cubic CsPbBr3 [Pm-3m] (+3% uniaxial strain along [110]) was studied in DFT (PBEsol), where its density equals 4.746 g/cm³, its avg. NN distance r_NN equals 3.160 Å, its shortest Br nearest-neighbour distance equals 2.929 Å, its maximum first-shell bond length around bromine equals 2.944 Å and its average lateral strain equals -1.136 %. Experimentally, unstrained CsPbBr3 (orthorhombic, Pnma) has a density of 4.87 g/cm³ (300 K).

Within DFT (PBEsol), HfN3VZr [Imm2, No. 44] is found to have a density of 9.178 g/cm³, an avg. NN distance r_NN of 1.995 Å, a unit cell dimension a of 3.032 Å, a cell length b of 3.626 Å, a c lattice constant of 11.94 Å and a mean distance between the vanadium site and the 2 closest atoms of 1.813 Å.

Ru2Co2PdNi3 [Pmm2] was studied in DFT (PBEsol), where its density equals 10.67 g/cm³, its avg. NN distance r_NN equals 2.508 Å, its unit cell dimension a equals 3.621 Å, its cell length b equals 3.663 Å, its c lattice constant equals 7.071 Å and its mean distance between the ruthenium site and the 12 closest atoms equals 2.551 Å.

BiGa [Fm-3m, No. 225] was studied in DFT (PBE), where its density equals 8.563 g/cm³, its avg. NN distance r_NN equals 3.001 Å, its unit cell dimension a equals 6.002 Å and its mean distance between the gallium site and the 3 closest atoms equals 3.001 Å.

Mg4N4Re [P-43m, No. 215] (-3% biaxial strain in the (001) plane) was studied in DFT (PBEsol), where its density equals 5.247 g/cm³, its avg. NN distance r_NN equals 2.041 Å, its shortest Mg nearest-neighbour distance equals 2.075 Å, its maximum first-shell bond length around magnesium equals 2.459 Å and its strain perpendicular to the (001) plane equals 2.078 %.

delta-Al3Ni2 was studied in DFT (PBE), where its density equals 4.744 g/cm³, its avg. NN distance r_NN equals 2.444 Å, its unit cell dimension a equals 4.042 Å, its c lattice constant equals 4.906 Å and its average distance from the Al site to its first coordination shell equals 2.630 Å. As measured, Al3Ni2 (P-3m1) has a density of 4.9 g/cm³ and a = 4.036, c = 4.897 Å (D5_13).

Al3GaSb4 [P-43m, No. 215] was studied in DFT (PBEsol), where its density equals 4.560 g/cm³, its avg. NN distance r_NN equals 2.658 Å, its unit cell dimension a equals 6.147 Å and its mean distance between the antimony site and the 4 closest atoms equals 2.662 Å.

Within DFT (PBE), Na2Te (sodium telluride) [P63/mmc, No. 194] is found to have a density of 3.383 g/cm³, an avg. NN distance r_NN of 3.186 Å, a unit cell dimension a of 5.233 Å, a c lattice constant of 7.186 Å and a mean distance between the tellurium site and the 3 closest atoms of 3.021 Å. As measured, Na2Te (Fm-3m) has a density of 2.9 g/cm³.